First-principles data

ωB97X-D3(BJ) gives the gas-phase ligand exchange NbCp(CO)4 + AlH3 → NbH(CO)4 + AlH2Cp a new Nb–H bond length in the first product of 1.76 Å, a Mayer bond index for the Nb-H bond formed in the first product of 0.75, a Hirshfeld partial charge on the Nb atom of the first product of 0.42 e, a length of the newly formed Al–C bond in the second product of 2.23 Å, a MBO(Al–C) for the new bond in the second product of 1.88 and an Al Hirshfeld charge (product 2) of 0.40 e.